[HSE06] LaSbO3 (P21/c): computed least direct gap = 4.22 eV
[r2SCAN] MgPb5 intermetallic (R-3c): density = 9.89 g/cm³, energy above competing phases = 58 meV/atom, cohesive energy = 2.62 eV/atom, states at Fermi level = 0.51 per eV per atom
[r2SCAN] copper chromium selenide (CuCrSe2) (R3m): largest atomic moment = 3.01 μB, magnetisation = 0.47 T, lead of parallel spins over the best other order = 8 meV per magnetic atom
[r2SCAN] Rh2TlGa intermetallic (P63/mmc): shear modulus = 44 GPa, Young's modulus = 121 GPa